Computed values

[dielectric-dependent range-separated hybrid r2SCAN] Mg adsorbed on free-standing single-layer 2H-WSe2: most stable charge with Fermi level in mid gap = 0.00 e, highest stable charge = 1 e, lowest stable charge = 0.00 e
[PBEsol] Li adatom on Li-terminated L12 Al3Li(100), lowest-energy surface reconstruction found within the (1×1) cell (remark: the same calculation in r2SCAN missed its lab check on pure metals' adatoms; this form of the face wouldn't be stable in equilibrium): migration barrier = 0.17 eV, activation energy of diffusion, formation plus migration (stoichiometric crystal at 300 °C) = 0.35 eV
[rev-vdW-DF2//r2SCAN+rVV10] Cu2O(100) with 5.6 bridging OH per nm² (a model of copper's native oxide), reaction O-H* + HfCpCl3 → O-Hf(C5H5)Cl2* + HCl (HfCpCl3 = trichloro(cyclopentadienyl)hafnium), 1.43 nm² cell (remark: not checked against measurements): reaction energy (from the separated reactants to the adsorbed products) = -0.60 eV, reaction energy (from the separated reactants to the separated products) = -0.47 eV, desorption energy of the gaseous product = 0.13 eV
[rev-vdW-DF2] Ni(CH3N(CH2)CH2CH2N(CH3)CH3) adsorbed on Al/Ni-terminated NiAl(110): net Bader charge on the adsorbate = -0.70 e, work function change on adsorption (one adsorbate per 0.94 nm²) = -1.77 eV, highest harmonic wavenumber of the adsorbate = 3031 cm-1
[RPBE//r2SCAN+rVV10] OH-terminated β-Ga2O3(010) (5.8 terminal and 5.8 bridging groups per nm²) after exchange of 2.9 OH groups per nm² for fluorine, reaction OH(surface) + 1/2 F2(g) → F(surface) + 1/2 O2(g) + 1/2 H2(g), lateral cell area of 1.37 nm² (remark: not checked against measurements): mean reaction energy (from zero up to this coverage) = -0.82 eV
[r2SCAN+rVV10] a 5-atom Al cluster on Ru(0001), lowest form found, unreacted with the surface (remark: this method missed its lab check): binding energy per atom against isolated adatoms (positive if bound) = 0.20 eV, energy per atom relative to the bulk metal = -0.96 eV, binding energy per atom against free atoms (positive if bound) = 4.70 eV, energy to split into adsorbed clusters of 3 and 2 atoms = 0.54 eV
[r2SCAN-D4//ωB97X-D3(BJ)] exchange reaction Hf(CH3O)4(g) + AlH3(g) → HfH(CH3O)3(g) + AlH2(CH3O)(g) (remark: not checked against measurements): reaction enthalpy at 298 K = 21.9 kJ/mol
[r2SCAN+rVV10] wurtzite Al0.83Sc0.17N with O on 12.5% of the anion sites and compensating vacancies on 4.17% of the cation sites, stress-free, one quasi-random Al38Sc8N42O6 cell, single domain: clamped-ion piezoelectric constant e33 = -0.44 C/m², internal-strain part of the piezoelectric constant e33 = 2.66 C/m², clamped-ion elastic constant C33 = 393 GPa
[RPBE] Ta (elemental tantalum) in No. 229, vacancy-mediated jump of one Zr solute atom into an adjacent vacant Ta site, hop length 2.86 Å, hop vector (0.5, 0.5, 0.5) in units of the lattice vectors a, b, c (remark: not checked against measurements): energy barrier = 0.40 eV
[PBEsol at r2SCAN's lattice] 4H-SiC in P63mc, Mg on Si's site next to interstitial O, 4H polytype, charge -2, C1 symmetry: bond length O-C (at the defect) = 1.406 Å
[r²SCAN] Heusler Ni2ZrAl (remark: not checked against measurements; the lattice has imaginary phonons at 295 K in one or more functionals): product ρλ of resistivity and mean free path (constant mean free path) = 9.51 ×10⁻¹⁶ Ω m²
[LC-ωPBE-D3(BJ)/SMD//B3LYP-D4 with no outer waters] aqueous conversion of [Ti(C2O4)(OH)(H2O)3]⁺ (distorted octahedral, singlet, ligand bound by 2 carboxyl O) to [Ti(C2O4)(OH)(H2O)4]⁺ (pentagonal bipyramidal, singlet, ligand bound by 2 carboxyl O), balanced by liquid water; ligand, in any protonation state: oxalate (remark: not checked against measurements): standard Gibbs energy change at 25 °C = 17.3 kJ/mol
[rev-vdW-DF2] reaction TaF* + H* → Ta* + HF* on Si-terminated TaSi2(10-12) (remark: this method puts whole depositions too far uphill): reaction energy (each species adsorbed separately) = 2.67 eV
[r2SCAN on r2SCAN+rVV10 geometries] hydroxylated wz-ZnO(0001) (5.6 μ-OH nm⁻²), surface O atom (bonded to Zn, and to W of the adsorbate; 0.5 Å above the adsorbate-free surface's top heavy atom) beside the adsorbed product of the step O-H* + WF6 → O-WF5* + HF, at a coverage of 0.92/nm² (remark: the slab has an unscreened polarization field; the product may have lower forms; less sure, as electrons probably drifted into a level that the hole pulls down): Bader charge of O (with the core hole, counting its charge) = -0.66 e
[B2GP-PLYP-D3(BJ)//ωB97X-D3(BJ)] dissociative ionization of gaseous CuCl(C2H4) by electron impact to give CuCl + C2H4⁺ + 2 e⁻ (remark: not checked against measurements): thermochemical threshold energy at 0 K = 12.04 eV
[RPBE//rev-vdW-DF2] NiSi2(111), Si-terminated: cyclo[CCHCHCHCH]* → CHCHCHCCH*: activation barrier from the adsorbed reactant = 2.00 eV
[HSE06] baddeleyite-type hafnium dioxide, As substituting for Hf, charge -2, spin 1/2, about C1 symmetry, nucleus: Hf with 7 O at 1.96 to 2.27 Å, 3.29 Å from the atom with the most spin (remark: this charge is never the stable one): net spin on the atom (in its Voronoi cell) = 0.004 electrons, net d spin on the atom (in its PAW sphere) = 0.004 electrons
[r2SCAN+rVV10] one W atom on free-standing single-layer h-BN with one missing B atom, under 6% biaxial tensile strain, where the atom settles on the sheet (remark: this method missed its lab check): distance from the sheet's mid-plane = 0.79 Å
[r2SCAN-D4//ωB97X-D3(BJ)] gaseous AlH2(NHMe), name: dihydrido(methylamido)aluminium (remark: not checked against measurements): adiabatic ionization energy = 8.51 eV
[CCSD(T)//ωB97X-D3(BJ)] formation of the MgH⁺/OH⁻ ion pair in electron collisions with free MgH(OH) molecules (remark: not checked against measurements): thermochemical threshold energy at 0 K = 9.96 eV
[B3LYP-D4/C-PCM] the aqueous cleavage of the Si-O bond of Si(OH)F2-OH by water, 3 further explicit waters, in pure water, associative path (remark: this method missed its lab check; a lower path may exist): Gibbs energy rise at 25 °C (between the two points that set ωB97M-V's barrier) = 63.6 kJ/mol
[r2SCAN ΔSCF on r2SCAN+rVV10 geometries] bare C54-TiSi2(001), surface Ti atom (bonded to 7 Si, and to F of the adsorbate; level with the adsorbate-free surface's top heavy atom; one of 2 alike) beside reacted octafluorocyclobutane (split into F (on Ti), C4F5 (on Ti) and 2 × F (on Si and Ti)), coverage 0.64 per nm² (remark: its lab check passed, but had no case like this; the thin slab distorts; the surface is metastable, as it has a lower form; other products may be lower): core-level Ti 2p3/2 binding-energy shift (relative to the substrate's own line) = 0.71 eV, initial-state part of the Ti 2p3/2 shift (relative to the substrate's own line) = 1.05 eV, final-state (screening) part of the Ti 2p3/2 shift (relative to the substrate's own line) = -0.34 eV
[r2SCAN+rVV10] one Rh atom on free-standing graphene with a 555-777 divacancy, where the atom settles on the sheet (remark: this method missed its lab check): distance from the sheet's mid-plane = 1.79 Å
[r2SCAN+rVV10] clean Si(001)-(2×1) with rebonded SB steps, reaction GeH2(g) → GeH2* (addition to dangling bonds; the Ge atom bridges the two sites) at two neighbouring rebonded atoms at a step's foot (bare Si and bare Si), 4.73 nm² slab cell (remark: a structure isn't fully relaxed; the steps were kept buckled, though a level form with spins is lower in some methods): length of the new Ge-Si bond in the product (shorter of two) = 2.47 Å, length of the new Ge-Si bond in the product (longer of two) = 2.47 Å
[r2SCAN with spin–orbit coupling + Boltzmann transport with a constant mean free path] Li-Tl compound Li5Tl2 in No. 166, structure optimized with r2SCAN (remark: not checked against measurements): transverse orbital magnetoresistance Δρ/ρ (averaged over three axes, with field times mean free path at 100 T nm) = 0.78 %, transverse orbital magnetoresistance Δρ/ρ (averaged over three axes, with field times mean free path at 1000 T nm) = 32 %, longitudinal orbital magnetoresistance Δρ/ρ (averaged over three axes, with field times mean free path at 100 T nm) = 0.37 %, longitudinal orbital magnetoresistance Δρ/ρ (averaged over three axes, with field times mean free path at 1000 T nm) = 17 %
[transition-state theory on rev-vdW-DF2//r2SCAN+rVV10] amorphous SiO2 with 4.1×10¹⁴ OH/cm², reaction OH* + MeSH → SMe* + H2O (MeSH = methanethiol), cell footprint 1.45 nm², gas pressure set to 10 Pa (remark: not checked against measurements; one patch of a glass that a learned potential made; the reference surface relaxed to a lower form; the slab has a lower form): Arrhenius activation energy of desorption of the gaseous product (250 °C) = 0.26 eV, log10 of the rate constant of desorption of the gaseous product in s⁻¹ (250 °C) = 12.6
[PW6B95-D3(BJ)//ωB97X-D3(BJ)] reactant complex of the gas-phase abstraction Si(CH3)3(N(CH3)2) + OH → Si(CH2)(CH3)2(N(CH3)2) + H2O, spin multiplicity 2 (remark: not checked against measurements): enthalpy at 298 K relative to the separated reactants = -41.5 kJ/mol
[ωB97M-V/SMD//B3LYP-D4 with no outer waters] aqueous [AuI(H2O)], linear, singlet: HOMO energy = -8.926 eV, LUMO energy (may be a diffuse state) = 0.386 eV, continuum solvation energy = -74.7 kJ/mol, dipole moment = 10.41 D
[ωB97M(2)//PBE0-D3(BJ)] gaseous [Mo(OiPr)4]2 (remark: a ground state's spin is unsure): energy of the broken-symmetry singlet relative to the quintet = -25.6 kJ/mol
[harmonic transition-state theory on RPBE//rev-vdW-DF2] the reaction Ru(CH3C(O)CC(CH3)O)(acac)2* → Ru(acac)2* + CH3C(O)CC(CH3)O* on Al-terminated RuAl(100), acac: acetylacetonate: log10 of the backward rate constant in s⁻¹ (300 °C, per site at unit coverages) = -11.7
[r²SCAN] monolayer GeS (SnS type), at +4% strain along the armchair axis with the other axis held, in a form with the cell's two metals shifted opposite ways, on the polar form's lattice (remark: not checked against measurements): energy relative to the polar form = 248.07 meV per 4-atom cell
[r²SCAN] ZrB2 in P6/mmm, AlB2-type structure, in shear on (11-20) along [0001], other stresses relaxed: true shear stress (at 21% shear strain) = 43.9 GPa